compound; symmetry; system; theory; remark; result; measured
Zn2Co3Ge2; R-3m; -; DFT (r2SCAN); -; "unit-cell edge length a 3.970 Å; cell length c 19.38 Å; mass density 8.525 g/cm^3; average nearest-neighbour interatomic distance 2.397 Å; shortest nearest-neighbor distance 2.312 Å"; -
Au2NiCd3; P4/mmm; -; DFT (PBEsol); -; average volume per atom 17 Å³ per atom; -
Ir2CaB2; -; film with its surfaces parallel to the (010) planes, thickness of about 9 Å, with substitution of the outermost Ca by Sr; BLYP; -; E_vac − EF 3.1 eV; -
In2Ga3P4Sb; P1; neutral In vacancy (site 1 of 2), 30-atom cell, from the pure elements; MACE-MPA-0+D3(BJ) (machine-learned potential); -; E_f 2.7 eV; -
W3TaN4; Pmm2; Sb replacing W (Sb_{W}) (site 2 of 3), 1 out of 12; DFT (PBEsol); -; substitutional energy 3.5 eV; -
ordered Hf0.5Ti0.5As0.5P0.5; P63mc; Te replacing P (Te_{P}), 1 out of 8; r2SCAN-L; -; density of states within about 0.4 eV of the Fermi energy 0.409 states/eV per atom; -
aluminium selenide (Al2Se3); P3m1; neutral Al self-interstitial (Al_{i}), simulation box of 45 atoms; DFT (LDA); -; "theoretical widest band gap in the vicinity of the Fermi level 0.733 eV; theoretical HOMO-LUMO gap 0.000 eV"; undoped Al2Se3 (wurtzite, P63mc): band gap 3.1 eV (298 K)
scheelite-type CaMoO4; I41/a; H substituting for O, 1 in 16; DFT (PBEsol); doubtful: two programs disagree under PBEsol; max. atomic spin moment ms 0.421 μ_B; -
Au2Pd9Pt; P4/mmm; neutral vacancy on the Au sublattice (V_{Au}), 24 atoms per supercell, pure elements as reference; hybrid DFT (HSE06); doubtful: it includes the strain energy of another functional's geometry; E_f 1.7 eV; -
Cu3PS2Se2; Pmn21; Sb replacing Se (Sb_{Se}) (site 1 of 2), 1 out of 8; PBEsol+D3(BJ); doubtful: it includes the strain energy of another functional's geometry; substitutional energy 1.3 eV; -
NiWP; P31m; As replacing P (As_{P}) (3-fold site), 1 out of 9; TM; -; density of states within about 0.4 eV of the Fermi energy 0.591 states/eV per atom; -
Al5Ti; Cmmm; neutral vacancy on the Ti sublattice (V_{Ti}), simulation box of 36 atoms; TM; -; density of states within about 0.4 eV of the Fermi energy 0.512 states/eV per atom; -
LaAc3; Pm-3m; -; DFT (PBEsol); -; "transverse acoustic velocity vT in polycrystalline form 1.480 km/s; ΘD (elastic) 142.5 K"; -
ordered NbSe1.5Te0.5; P-6m2; neutral Te antisite on the Se site (Te_{Se}) (site 1 of 3), simulation box of 36 atoms; vdW-DF-cx; -; density of states within about 0.4 eV of the Fermi energy 0.812 states/eV per atom; -
NbScGe; -; film with its surfaces parallel to the (001) planes, ~7 Å thick, indexed on the ordered crystal's axes, outermost Sc replaced by Sb; BLYP; doubtful; density of states within about 0.2 eV of the Fermi energy 0.441 states/eV per atom; -
InRuMg2(0001); P63/mmc; 16.7-Å-thick slab; DFT (r2SCAN); -; density of states within about 0.2 eV of the Fermi energy 0.557 states/eV per atom; -
Cr2NbSe5S; Cm; -; r2SCAN+rVV10; -; net magnetization 0.6 μ_B/atom; -
MnInAl2Zn2S8; C2/m; -; PBEsol+DMFT; -; "largest screened d-shell local moment in the paramagnetic phase 3.910 μ_B; largest instantaneous d-shell moment m_inst 4.032 μ_B"; -
Ir3Cr; P63/mmc; -; DFT (PBEsol); -; "transverse acoustic velocity vT in polycrystalline form 3.239 km/s; ΘD (elastic) 451.7 K"; -
Ga8Co2Mn; Cmmm; -; PET-OMat-S (machine-learned potential); -; lowest optical phonon frequency at Γ (imaginary shown as negative) 61.80 1/cm; -
Hg3S2Se; P3m1; (11-20) surface, 8.4 Å film; DFT (PBEsol); doubtful: the cells may differ in a second way, such as a distortion that only some of them made, so their differences needn't come from the stated change; surface formation energy 0.2 J m-2; -
Tl2Na3Br5; C2/m; -; DFT (PBEsol); -; bulk elastic modulus 20 GPa; -
NiCr2CN; Cmc21; -; DFT (PBEsol); -; "mass density 7.329 g/cm^3; average nearest-neighbour interatomic distance 1.948 Å; unit-cell edge length a 2.778 Å; unit cell dimension b 9.137 Å; cell length c 6.738 Å; mean bond length at the Cr site for 4-fold coordination 1.971 Å"; -
NiSrS2O; Cmcm; -; DFT (LDA); -; density of states within about 0.4 eV of the Fermi energy 0.605 states/eV per atom; -